Simulation summary

## orthorhombic intermetallic LuZn2Ga (Cmcm)
PET-OMat-S (machine-learned potential) results
G_VRH: 46.08 GPa
aggregate Young's modulus Y (VRH): 115.6 GPa
Poisson's ratio (Hill): 0.254
longitudinal wave speed cL in a polycrystal: 4.011 km s⁻¹
transverse sound velocity vt of the polycrystalline aggregate: 2.303 km s⁻¹
Debye temperature from elastic constants: 290.9 K

## Ru3CuAl4 (P2/m)
MACE-MPA-0 (machine-learned potential) results
G_VRH: 68.76 GPa
aggregate Young's modulus Y (VRH): 179.8 GPa
Poisson's ratio (Hill): 0.308
longitudinal wave speed cL in a polycrystal: 5.878 km s⁻¹
transverse sound velocity vt of the polycrystalline aggregate: 3.098 km s⁻¹
Debye temperature from elastic constants: 430.4 K

## rhombohedral intermetallic Fe3Co4 (R3)
EAM (force field) results
G_VRH: 44.91 GPa
aggregate Young's modulus Y (VRH): 122.6 GPa
elastic stiffness constant C11: 254.6 GPa
elastic stiffness constant C12: 114.2 GPa
elastic stiffness constant C13: 85.12 GPa
elastic stiffness constant C33: 282.9 GPa

## orthorhombic intermetallic W2Co3PtNi2 (Pmm2)
MACE-MPA-0 (machine-learned potential) results
G_VRH: 122.7 GPa
aggregate Young's modulus Y (VRH): 316.4 GPa
Poisson's ratio (Hill): 0.289
longitudinal wave speed cL in a polycrystal: 5.383 km s⁻¹
transverse sound velocity vt of the polycrystalline aggregate: 2.933 km s⁻¹
Debye temperature from elastic constants: 420.1 K

## tetragonal YIn2AlN4 (yttrium indium aluminum nitride) (P4/mmm)
DFT-PBEsol results
G_VRH: 118.2 GPa
aggregate Young's modulus Y (VRH): 291.4 GPa
elastic stiffness constant C11: 315.1 GPa
elastic stiffness constant C12: 116.9 GPa
elastic stiffness constant C13: 115.3 GPa

## orthorhombic intermetallic NbCo6Ag5 (Cmmm)
DFT-r2SCAN results
remark: doubtful
G_VRH: 48.79 GPa
aggregate Young's modulus Y (VRH): 130.0 GPa
Poisson's ratio (Hill): 0.332
longitudinal wave speed cL in a polycrystal: 4.535 km s⁻¹
transverse sound velocity vt of the polycrystalline aggregate: 2.274 km s⁻¹
Debye temperature from elastic constants: 311.7 K

## rhombohedral Al5B2P7 (R3m)
PET-OMAD-S (machine-learned potential) results
G_VRH: 49.56 GPa
aggregate Young's modulus Y (VRH): 126.6 GPa
elastic stiffness constant C11: 156.1 GPa
elastic stiffness constant C12: 58.98 GPa
elastic stiffness constant C13: 54.52 GPa
elastic stiffness constant C33: 211.5 GPa

## H8Co3P2O12 (P21/c)
DFT-PBEsol results
G_VRH: 36.79 GPa
aggregate Young's modulus Y (VRH): 94.89 GPa
largest local spin magnetic moment μ_spin: 2.557 μB
Poisson's ratio (Hill): 0.290
longitudinal wave speed cL in a polycrystal: 6.005 km s⁻¹
transverse sound velocity vt of the polycrystalline aggregate: 3.267 km s⁻¹

## Al5PAs4 (R-3m)
PET-OMAD-S (machine-learned potential) results
G_VRH: 37.40 GPa
aggregate Young's modulus Y (VRH): 99.09 GPa
elastic stiffness constant C11: 139.5 GPa
elastic stiffness constant C12: 63.13 GPa
elastic stiffness constant C13: 78.16 GPa
elastic stiffness constant C33: 129.7 GPa

## Sr4Co5Pd3Sn2Ge6 (Fmm2)
MACE-MPA-0 (machine-learned potential) results
G_VRH: 30.43 GPa
aggregate Young's modulus Y (VRH): 81.13 GPa
Poisson's ratio (Hill): 0.333
longitudinal wave speed cL in a polycrystal: 4.139 km s⁻¹
transverse sound velocity vt of the polycrystalline aggregate: 2.071 km s⁻¹
Debye temperature from elastic constants: 258.5 K

## triclinic ORb2Sb2Se3 (P1)
MACE-MPA-0 (machine-learned potential) results
G_VRH: 4.49 GPa
aggregate Young's modulus Y (VRH): 11.76 GPa
Poisson's ratio (Hill): 0.309
longitudinal wave speed cL in a polycrystal: 2.060 km s⁻¹
transverse sound velocity vt of the polycrystalline aggregate: 1.082 km s⁻¹
Debye temperature from elastic constants: 109.0 K

## Hf3Zr3PtSb2 (P-62m)
PET-MAD-S 1.6 (machine-learned potential) results
G_VRH: 54.37 GPa
aggregate Young's modulus Y (VRH): 140.8 GPa
elastic stiffness constant C11: 195.2 GPa
elastic stiffness constant C12: 80.42 GPa
elastic stiffness constant C13: 86.77 GPa
elastic stiffness constant C33: 141.2 GPa

## La4IrO7 (C2/m)
SevenNet-0 (machine-learned potential) results
G_VRH: 38.29 GPa
aggregate Young's modulus Y (VRH): 102.4 GPa
Poisson's ratio (Hill): 0.338
longitudinal wave speed cL in a polycrystal: 4.542 km s⁻¹
transverse sound velocity vt of the polycrystalline aggregate: 2.249 km s⁻¹
Debye temperature from elastic constants: 300.1 K

## YCuSi (P63/mmc)
PET-OMat-S (machine-learned potential) results
G_VRH: 59.25 GPa
aggregate Young's modulus Y (VRH): 147.1 GPa
elastic stiffness constant C11: 200.4 GPa
elastic stiffness constant C12: 55.37 GPa
elastic stiffness constant C13: 65.07 GPa
elastic stiffness constant C33: 110.5 GPa

## CdHg3Zn3Te7 (R3m)
SevenNet-l3i5 (machine-learned potential) results
G_VRH: 14.37 GPa
aggregate Young's modulus Y (VRH): 38.13 GPa
elastic stiffness constant C11: 59.36 GPa
elastic stiffness constant C12: 26.44 GPa
elastic stiffness constant C13: 22.46 GPa
elastic stiffness constant C33: 68.07 GPa

## orthorhombic intermetallic Ag7Ni2 (Fmmm)
PET-OMat-S (machine-learned potential) results
G_VRH: 29.51 GPa
aggregate Young's modulus Y (VRH): 80.67 GPa
energy relative to the I4/mmm phase: 13.94 meV/atom
Poisson's ratio (Hill): 0.367
longitudinal wave speed cL in a polycrystal: 3.755 km s⁻¹
transverse sound velocity vt of the polycrystalline aggregate: 1.722 km s⁻¹